First-principles data

BiAc2Li4K2Sb3 (space group Cm) by PBEsol -> formation energy -0.78 eV/atom
GaHf6N (space group R-3) by r2SCAN -> formation energy -0.60 eV/atom
PtTiSr2O6 (space group I4/m) by r2SCAN -> formation energy -2.62 eV/atom
TaNO2F6 (space group C2/m) by rev-vdW-DF2 -> formation energy -2.24 eV/atom
AlB4N5 (space group I-4) by LDA (remark: doubtful: it includes the strain energy of another functional's geometry) -> formation energy -1.70 eV/atom
Pt5Sc4Y (space group P4/mmm) by HSE06 (remark: doubtful: it includes the strain energy of another functional's geometry) -> formation energy -1.38 eV/atom
C8H4P2 (space group P21/c) by r2SCAN+D4 (remark: doubtful: it includes the strain energy of another functional's geometry) -> formation energy 0.30 eV/atom
Co2Al3 (space group I4/mmm) by TM -> formation energy -0.50 eV/atom
Fe4STe3 (space group P4mm) by r2SCAN+rVV10 -> formation energy -0.13 eV/atom
Al3Ga2InP6 (space group R3) by r2SCAN -> formation energy -0.59 eV/atom
ZnRh4Sc2Ge (space group R-3m) by rev-vdW-DF2 (remark: doubtful: it includes the strain energy of another functional's geometry) -> formation energy -0.85 eV/atom
Co4VHf3 (space group P4/mmm) by MACE-MPA-0 (machine-learned potential) -> formation energy -0.28 eV/atom
Zr6SiGe5 (space group C2) by PBEsol -> formation energy -0.91 eV/atom
MoIrCu2Al2 (space group Fmm2) by HSE06 -> formation energy -0.11 eV/atom
MnGaCu2Se4 (space group I-42m) by r2SCAN -> formation energy -0.58 eV/atom
TiGeSe4O12 (space group P-1) by r2SCAN -> formation energy -1.42 eV/atom
TaSiGe (space group P3112) by r2SCAN -> formation energy -0.30 eV/atom
Cu2CdSiS4 (space group I-42m) by r2SCAN -> formation energy -0.65 eV/atom
ZnCoTaSc (space group P4mm) by MS1 (remark: doubtful: it includes the strain energy of another functional's geometry) -> formation energy -0.16 eV/atom
Ni5Cr3 (space group Cmmm) by PET-OMat-S (machine-learned potential) -> formation energy 0.04 eV/atom
Y2TaAs3O (space group Immm) by PBEsol -> formation energy -1.29 eV/atom
Sn3WS7Te (space group Pm) by rev-vdW-DF2 -> formation energy -0.39 eV/atom
Ge4SeTe3 (space group Cm) by r2SCAN -> formation energy -0.06 eV/atom
GaTlSSe (space group P63mc) by r2SCAN+D4 (remark: doubtful: it includes the strain energy of another functional's geometry) -> formation energy -0.44 eV/atom
Ir2Ta (space group P6422) by LAK -> formation energy -0.51 eV/atom
portlandite (CaH2O2) by rVV10 -> formation energy -2.01 eV/atom; vs measured: formation enthalpy -2.044 eV/atom (portlandite, 298 K)
Ta6GaSi (space group P-6m2) by PBEsol -> formation energy -0.07 eV/atom
ZrTaSe2 (space group P63/mmc) by rev-vdW-DF2 -> formation energy -0.54 eV/atom
ZnMn6Ge (space group P-6m2) by LDA (remark: doubtful: it includes the strain energy of another functional's geometry) -> formation energy 0.58 eV/atom
NiPt2CoMn2 (space group P4mm) by PBEsol (remark: not the ground state) -> formation energy -0.07 eV/atom
Ag2CaSrO4 (space group C2/c) by SevenNet-0+D3(BJ) (machine-learned potential) -> formation energy -1.60 eV/atom
Cd2SiGeP3Bi (space group P1) by PBEsol+D3(BJ) (remark: doubtful: it includes the strain energy of another functional's geometry) -> formation energy 0.07 eV/atom